1. cobalt disilicide (CoSi2) [Fm-3m], one excess Ag atom, having taken the site of one Co, which it pushed off: RPBE (remark: not checked against measurements) defect formation energy relative to the lowest-energy Ag site at the Co-rich limit where a native defect becomes spontaneous 0.09 eV, defect formation energy relative to the lowest-energy Ag site at the Si-rich limit where a native defect becomes spontaneous 0.99 eV, relative formation energy of Ag (most stable site = 0) at chemical potentials midway between the two limits 0.53 eV